{"formula": "hexagonal Hf-Sn compound Hf3Sn", "sg": "P6_3/mmc, hexagonal", "xc": "HSEsol", "computed band gap [eV]": 0.00}
{"formula": "rhombohedral CaGeIn4O8", "sg": "R3m, rhombohedral", "xc": "HSE", "computed band gap [eV]": 1.92}
{"formula": "monoclinic Ge3Ni2O8", "sg": "C2/m, monoclinic", "xc": "revPBE0", "computed band gap [eV]": 4.84}
{"formula": "monoclinic As2CV2", "sg": "C2/m, monoclinic", "xc": "LDA (VWN)", "computed band gap [eV]": 0.00}
{"formula": "monoclinic NiWO4 (nickel tungsten oxide)", "sg": "P2/c, monoclinic", "experiment": "band gap 2.97 eV (wolframite)", "xc": "LDA+U", "remark": "not the ground state", "computed band gap [eV]": 2.35}
{"formula": "orthorhombic Ca4MgS2Te3", "sg": "Imm2, orthorhombic", "xc": "HISS", "computed band gap [eV]": 2.83}
{"formula": "Nb2WC2", "sg": "R3m", "xc": "OFR2", "computed band gap [eV]": 0.00}
{"formula": "trigonal PbRu2O6 (lead ruthenium oxide)", "sg": "P-31m, trigonal", "xc": "HSEsol", "computed band gap [eV]": 0.00}